Simulation summary

Compound; Space group; System; Method; Result
alpha-aluminum oxide; R-3c, rhombohedral; Mg incorporated on the Al sublattice adjacent to N incorporated on the O sublattice, q = +1, S = 1/2, approximately C1 symmetry; r2SCAN on HSE06 geometries; "total spin population on the Al atoms 0.01 electrons; total spin population on the Mg atoms 0.01 electrons; total spin population on the N atoms 0.72 electrons; total spin population on the O atoms 0.26 electrons"
wurtzite aluminum nitride; P63mc, hexagonal; Os incorporated on the Al sublattice, Q = 0, S = 1/2, point group ~Cs; PBEsol on HSE06 geometries; "total spin population on the Al atoms 0.12 electrons; total spin population on the N atoms 0.31 electrons; total spin population on the Os atoms 0.57 electrons"